{"compound": "reaction CoO(iPr-amd)* → Co(iPr-amd)* + O* on Co(0001)", "system": "iPr-amd: N,N'-diisopropylacetamidinate", "method": "optB88-vdW//rev-vdW-DF2", "remark": "this method puts whole depositions too far uphill", "reaction energy for separately adsorbed reactants and products [eV]": 0.25}
{"compound": "gaseous Hf(OMe)4(py)", "system": "py: pyridine", "method": "PBE0-D3(BJ)", "dipole moment of the molecule, μ [D]": 4.01, "HOMO level [eV]": -7.01, "calculated E_gap (HOMO-LUMO) [eV]": 5.51, "zero-point vibrational energy (ZPVE) [kJ mol⁻¹]": 672.1, "standard molar entropy at 298 K [J/(mol K)]": 648, "harmonic wavenumber of the strongest infrared band [cm⁻¹]": 1219}